DFT results

Zn3Al2Se6 (R3), I_Se (site 1 of 4), 1 of 24 replaced by DFT (r2SCAN) => lattice constant a 6.915 Å, lattice constant c 19.50 Å, mean distance from the doped site to its 4 nearest neighbours 2.926 Å, change in volume per atom 2.178 %
Sn2GeSi2 (P1), Vac_Ge^0 (next to 1 Si and 3 Sn), 30-site supercell, all Δμ = 0 relative to the elemental phases by DFT-PBEsol (remark: doubtful) => formation energy 1.81 eV
Ag12Sn3Sb (Fmm2) by GAM (remark: doubtful: it includes the strain energy of another functional's geometry) => formation energy -0.03 eV/atom
PtAu15 (P-6m2) by HSEsol => density of states within about 0.4 eV of the Fermi level 0.248 states/eV per atom